Computed values

| Crystal | Method | Remark | Result |
|---|---|---|---|
| H at an interstitial site in amorphous In-Sn oxide (In:Sn = 5:1 at. ratio) | HSE06 (relaxed in HSE06) | a learned potential made the glass; the activation energy is too high, to judge by measurements on In-Ga-Zn oxides | standard deviation across samples of the long-range diffusion barrier starting from the lowest-energy site, charge +1 0.08 eV |
| missing oxygen atom in amorphous In-Ga-Zn oxide with In, Ga and Zn in the atomic ratio 4:1:1 | HSE06 (relaxed in HSE06) | a learned potential made the glass; not checked against measurements | standard deviation across samples of the long-range diffusion barrier starting from the lowest-energy site, charge +2 0.20 eV |